Computed values

HSE06 run on missing As atom near the interface of an Al2O3 film on In0.5Ga0.5As(110), 3.1 Å into the In0.5Ga0.5As from interface 1, the upper (110) face of In0.5Ga0.5As against Al2O3, at a site bonded to 2 Ga + 2 In (remark: one site in one model; this method missed its lab check) finished: isotropic HFCC (69Ga) of the atom with the largest spin population, charge state -2 = 1490.4 MHz
rev-vdW-DF2 run on bare InAs(110) surface with no adsorbates, band of the antisymmetric deformation of CH3 bonded to N (3 modes per cell) at the reacting site after the step SiMe3(NMe2) → SiMe3* + NMe2*, 1.6 nm² cell (remark: the product may have lower forms) finished: harmonic band position averaged over modes with intensities as weights = 1438 cm^-1
harmonic transition-state theory on optB88-vdW//rev-vdW-DF2 run on reaction Co(tmeda)Cl2* → Co(CH3N(CH2)CH2CH2N(CH3)CH3)Cl2* + H* on Si-terminated CoSi2(111) precovered with 6.1 Co per nm², 1.49 nm² cell, tmeda: tetramethylethylenediamine (remark: the same calculation in rev-vdW-DF2 missed its lab check on clean surfaces' barriers; an adsorbed state may be short-lived; the barrier may be too high, as the path starts above the reactants' lowest state; may be too fast, as any rise to the separated fragments isn't counted) finished: log10(kf/s⁻¹) at 200 °C = 1.6, log10(kf/s⁻¹) at 300 °C = 3.3, log10(kf/s⁻¹) at 400 °C = 4.5
PW6B95-D3(BJ)//ωB97X-D3(BJ) run on the gas-phase protolysis WBr5 + HCl → WBr4Cl + HBr (remark: the same calculation in ωB97M-V missed its lab check on transition metals' reaction enthalpies; strong spin-orbit coupling is left out) finished: enthalpy of reaction at 298 K = 2.1 kJ/mol
PBEsol on r²SCAN+rVV10 geometries run on shorted metal-ferroelectric-metal structure of Pca2_1 Hf0.5Zr0.5O2(001) with Mo(110) as top and bottom electrodes, 8 cation planes thick, ordered alloy, bcc Mo strained to fit the film, abrupt single-domain model, polarization counted from cubic fluorite, with W in place of the metal of the electrode's first plane at its top interface, polarized away from the top interface (remark: the same calculation in HSE06 missed its lab check) finished: electron SBH at the interface on the tail side of the polarization vector = 1.28 eV, Φn (P pointing toward the interface) = 1.36 eV, EF − EV at the interface that the polarisation points away from = 2.76 eV, Φp (P pointing toward the interface) = 2.68 eV
LAK on r²SCAN geometries run on amorphous In-Ga-Zn oxide (In:Ga:Zn = 1:2:1), Zn atom (bonded to 4 O; 2.21 Å from the defect) at interstitial H (charge -1; as a hydroxyl; nearest metals Zn at 2.2 Å, Ga at 2.2 Å, In at 2.7 Å, Zn at 2.8 Å and Ga at 3.1 Å) (remark: such values missed their lab check; a learned potential made the glass; metals trap two of the electrons, and in HSE06 such forms are almost never as stable as charge +1; the sign means little, as η is near 1) finished: ⁶⁷Zn C_Q = 15.7 MHz
transition-state theory with Eckart tunneling on PBE0-D3(BJ)//ωB97X-D3(BJ) run on gas-phase abstraction Ru(acac)3 + CH3 → Ru(CH3C(O)CHC(CH2)O)(acac)2 + CH4, acac: acetylacetonate (remark: not checked against measurements) finished: common logarithm of the high-pressure limiting rate coefficient in cm³ molecule⁻¹ s⁻¹ at 100 °C = -16.0, common logarithm of the high-pressure limiting rate coefficient in cm³ molecule⁻¹ s⁻¹ at 200 °C = -15.6, common logarithm of the high-pressure limiting rate coefficient in cm³ molecule⁻¹ s⁻¹ at 300 °C = -15.2, common logarithm of the high-pressure limiting rate coefficient in cm³ molecule⁻¹ s⁻¹ at 400 °C = -15.0
r2SCAN run on In-Ga-Zn oxide (amorphous, 5:1:6 metal atomic ratio), O atom (bonded to 2 In and 2 Zn; 2.97 Å from the defect) at an O vacancy holding two H (charge +2; as one H on metal and a hydroxyl; the missing O was bonded to 4 Zn; nearest metals Zn at 1.9 Å, Zn at 1.9 Å, Zn at 2.0 Å, Zn at 2.0 Å and Ga at 3.6 Å) (remark: not checked against measurements; a learned potential made the glass; without the cell's charged background, about 0.2 eV higher per unit of positive charge; with the core hole its sign may differ) finished: O 1s binding energy shift without final-state effects, relative to the O average in the defect-free film = 0.20 eV, change in the atom's initial-state O 1s binding energy on introducing the defect = -0.01 eV